Calculated properties

When a Zn atom (bonded to 4 O; 3.73 Å from the defect) at an O vacancy holding one H (charge +1; as H on metal; the missing O was bonded to 1 In and 3 Zn; nearest metals Zn at 1.9 Å, Zn at 1.9 Å, Zn at 2.5 Å, In at 2.7 Å and In at 3.3 Å) in amorphous indium-zinc oxide (1:3 In:Zn) is calculated with LAK on r2SCAN geometries (remark: such values missed their lab check; a learned potential made the glass; the structure isn't a minimum in HSE06), the zinc-67 quadrupolar coupling C_Q is 15.0 MHz.
We ran LAK on r2SCAN geometries on a Zn atom (bonded to 4 O; 3.39 Å from the defect) at interstitial H (charge +1; as a hydroxyl; nearest metals In at 2.6 Å, In at 2.7 Å, Zn at 2.7 Å, Zn at 2.8 Å and Zn at 3.0 Å) in amorphous In-Ga-Zn oxide (In:Ga:Zn = 2:1:2) (remark: such values missed their lab check; a learned potential made the glass) and found that its zinc-67 quadrupolar coupling C_Q is 24.8 MHz.
We ran DFT-r2SCAN on a Zn atom (bonded to 4 O; 3.24 Å from the defect) at an O vacancy holding one H (charge -1; as H on metal; the missing O was bonded to 2 Ga and 1 Zn; nearest metals Ga at 1.6 Å, Zn at 1.6 Å, Ga at 1.9 Å, Zn at 3.6 Å and Ga at 3.8 Å) in InGaZnO₄ with an amorphous structure (remark: such values missed their lab check; a learned potential made the glass; metals trap two of the electrons, and in HSE06 such forms are almost never as stable as charge +1; includes a lasting rearrangement of the glass) and found that its zinc-67 quadrupolar coupling C_Q is 30.1 MHz and its η_Q is 0.25.
We ran HSE06 on r2SCAN geometries on a Zn atom (bonded to 5 O; 3.05 Å from the defect) at an O vacancy holding one H (charge -1; as H on metal; the missing O was bonded to 2 Ga and 2 Zn; nearest metals Zn at 1.9 Å, Ga at 2.1 Å, Ga at 2.1 Å, Zn at 2.2 Å and Zn at 3.2 Å) in amorphous gallium-zinc oxide (1:1 Ga:Zn) (remark: such values missed their lab check; a learned potential made the glass; metals trap two of the electrons, and in HSE06 such forms are almost never as stable as charge +1) and found that its zinc-67 quadrupolar coupling C_Q is -16.5 MHz.
When a Zn atom (bonded to 5 O at 1.99 to 2.15 Å) in a-In–Ga–Zn–O with cation ratio In:Ga:Zn = 3:2:1 (quenched sample no. 1, free of defects) is calculated with DFT-r2SCAN (remark: such values missed their lab check; a learned potential made the glass), the zinc-67 quadrupolar coupling C_Q is 17.6 MHz and the η_Q is 0.35.
We ran LAK on r2SCAN geometries on a Zn atom (bonded to 5 O at 1.93 to 2.16 Å) in a-In–Ga–Zn–O with cation ratio In:Ga:Zn = 1:3:2 (quenched sample no. 2, free of defects) (remark: such values missed their lab check; a learned potential made the glass) and found that its zinc-67 quadrupolar coupling C_Q is 8.7 MHz.
We ran LAK on r2SCAN geometries on a Zn atom (bonded to 4 O; 3.28 Å from the defect) at an O vacancy holding two H (charge 0; as two H on metals; the missing O was bonded to 1 In and 3 Zn; nearest metals Zn at 2.0 Å, Zn at 2.1 Å, In at 2.4 Å, Zn at 2.6 Å and Zn at 2.6 Å) in amorphous In-Zn oxide (In:Zn = 1:5) (remark: such values missed their lab check; a learned potential made the glass) and found that its zinc-67 quadrupolar coupling C_Q is -15.8 MHz.
When a Zn atom (bonded to 5 O at 1.98 to 2.34 Å) in a-In–Ga–Zn–O with cation ratio In:Ga:Zn = 1:3:6 (quenched sample no. 2, free of defects) is calculated with LAK on r2SCAN geometries (remark: such values missed their lab check; a learned potential made the glass), the zinc-67 quadrupolar coupling C_Q is -26.3 MHz.
When a Zn atom (bonded to 4 O at 1.95 to 2.04 Å) in a-In–Ga–Zn–O with cation ratio In:Ga:Zn = 1:1:2 (quenched sample no. 4, free of defects) is calculated with LAK on r2SCAN geometries (remark: such values missed their lab check; a learned potential made the glass), the zinc-67 quadrupolar coupling C_Q is 17.8 MHz.
We ran DFT-r2SCAN on a Zn atom (bonded to 4 O at 1.91 to 2.00 Å) in amorphous In-Ga-Zn oxide (In:Ga:Zn = 1:1:4) (defect-free, quenched sample 4) (remark: such values missed their lab check; a learned potential made the glass) and found that its zinc-67 quadrupolar coupling C_Q is 22.6 MHz and its η_Q is 0.47.
We ran DFT-r2SCAN on a Zn atom (bonded to 4 O; 3.79 Å from the defect) at an O vacancy (charge 0; the missing O was bonded to 1 Ga and 2 Zn; nearest metals Ga at 1.6 Å, Zn at 1.6 Å, Zn at 2.8 Å, Zn at 3.0 Å and Zn at 3.3 Å) in a-In–Ga–Zn–O with cation ratio In:Ga:Zn = 2:1:1 (remark: such values missed their lab check; a learned potential made the glass) and found that its zinc-67 quadrupolar coupling C_Q is 20.4 MHz and its η_Q is 0.50.
When a Zn atom (bonded to 4 O; 2.93 Å from the defect) at interstitial H (charge +1; as a hydroxyl; nearest metals Zn at 2.3 Å, Zn at 2.4 Å, Zn at 2.5 Å, Zn at 2.7 Å and Zn at 2.7 Å) in amorphous gallium-zinc oxide (1:5 Ga:Zn) is calculated with HSE06 on r2SCAN geometries (remark: such values missed their lab check; a learned potential made the glass; includes a lasting rearrangement of the glass), the zinc-67 quadrupolar coupling C_Q is 20.1 MHz.
We ran DFT-r2SCAN on a Zn atom (bonded to 4 O; 3.58 Å from the defect) at an O vacancy (charge +2; the missing O was bonded to 1 In, 1 Ga and 2 Zn; nearest metals Zn at 2.0 Å, Zn at 2.3 Å, In at 2.6 Å, Ga at 2.9 Å and Ga at 3.2 Å) in a-In–Ga–Zn–O with cation ratio In:Ga:Zn = 5:1:3 (remark: such values missed their lab check; a learned potential made the glass; includes a lasting rearrangement of the glass) and found that its zinc-67 quadrupolar coupling C_Q is 16.5 MHz and its η_Q is 0.78.
When a Zn atom (bonded to 4 O; 3.16 Å from the defect) at interstitial H (charge +1; as a hydroxyl; nearest metals In at 2.5 Å, In at 2.7 Å, In at 2.7 Å, Zn at 2.8 Å and Zn at 2.9 Å) in amorphous In-Zn oxide (In:Zn = 1:1) is calculated with HSE06 on r2SCAN geometries (remark: such values missed their lab check; a learned potential made the glass; includes a lasting rearrangement of the glass), the zinc-67 quadrupolar coupling C_Q is -14.6 MHz.
We ran LAK on r2SCAN geometries on a Zn atom (bonded to 4 O at 1.90 to 2.14 Å) in amorphous indium-zinc oxide (2:1 In:Zn) (quenched sample no. 1, free of defects) (remark: such values missed their lab check; a learned potential made the glass) and found that its zinc-67 quadrupolar coupling C_Q is -25.2 MHz.
When a Zn atom (bonded to 4 O at 1.93 to 2.03 Å) in a-In–Ga–Zn–O with cation ratio In:Ga:Zn = 5:1:6 (quenched sample no. 1, free of defects) is calculated with HSE06 on r2SCAN geometries (remark: such values missed their lab check; a learned potential made the glass), the zinc-67 quadrupolar coupling C_Q is -14.4 MHz.
We ran DFT-r2SCAN on a Zn atom (bonded to 4 O; 2.67 Å from the defect) at an O vacancy (charge 0; the missing O was bonded to 2 In and 1 Ga; nearest metals Ga at 1.4 Å, In at 1.8 Å, In at 2.3 Å, Zn at 2.7 Å and Zn at 3.4 Å) in a-In–Ga–Zn–O with cation ratio In:Ga:Zn = 4:2:3 (remark: such values missed their lab check; a learned potential made the glass) and found that its zinc-67 quadrupolar coupling C_Q is 18.0 MHz and its η_Q is 0.67.